First-principles data

With DFT-r2SCAN, we obtain for RbLaFe$_{4}$As$_{4}$ (No. 123) a ρ$_{calc}$ of 5.95 g/cm³, a decomposition energy ΔE$_{d}$ (compound minus competing phases) of 28 meV per atom, a crystal binding energy relative to isolated atoms of 4.04 eV per atom and a Fermi-level density of states of 0.29 per eV per atom.
With DFT-r2SCAN, we obtain for Ti30V6C36N (Cm) (no spin) a ρ$_{calc}$ of 5.05 g/cm³, a crystal binding energy relative to isolated atoms of 7.01 eV per atom and a Fermi-level density of states of 0.254 per eV per atom.